With r2SCAN meta-GGA, we obtain for L12 Mg3Sn a density of 3.60 g/cm³, a cohesive energy of 2.24 eV/atom and a states at Fermi level of 0.338 per eV per atom.

Calculations on monoclinic RbFeSiO4 (Cm) with r2SCAN meta-GGA yield a density of 3.46 g/cm³ and a cohesive energy of 5.45 eV/atom.

Calculations on hexagonal Zr2Nb6Mn9Si2 (P-6m2) with r2SCAN meta-GGA yield a density of 7.39 g/cm³, a cohesive energy of 4.87 eV/atom and a states at Fermi level of 0.728 per eV per atom.

Calculations on triclinic Ag3NiNbO5 (P-1) with r2SCAN+U yield a density of 6.73 g/cm³ and an energy above competing phases of 12 meV/atom.

With r2SCAN+rVV10, we obtain for hexagonal cobalt monophosphide (P63/mmc) a density of 6.40 g/cm³, a cohesive energy of 4.70 eV/atom and a states at Fermi level of 0.491 per eV per atom. Measurements on CoP (MnP type, Pnma) find a density of 6.24 g/cm³.

With r2SCAN meta-GGA, we obtain for the (0001) surface of Ni2Pt3 (P-3m1) a surface energy of 1.07 J/m².

Calculations on NiO (Cmcm) with r2SCAN+U yield a net moment of 0.00 μB per atom.

With r2SCAN+rVV10, we obtain for rhombohedral MoTlAsS (R3m) a net moment of 0.00 μB per atom.